Mn2CoGe (space group Imm2), Co and Mn on each other's sites, charge: 0 by r2SCAN → formation energy of a close antisite pair 0.20 eV
ordered In0.75Al0.25P (space group P-43m), Al–In antisite pair, charge: 0 by r2SCAN → formation energy of a close antisite pair -0.02 eV
O9SrV4 (space group P4/n), Sr–V antisite pair, charge: 0 by r2SCAN+U (remark: ends as another defect, in which an exchanged atom lies far from the site that it was given) → formation energy of a close antisite pair 2.45 eV
ZnSb2O4 (space group P42/mbc), Sb and Zn on each other's sites, charge: 0 by r2SCAN (remark: ends as another defect, in which an exchanged atom lies far from the site that it was given) → formation energy of a close antisite pair 2.28 eV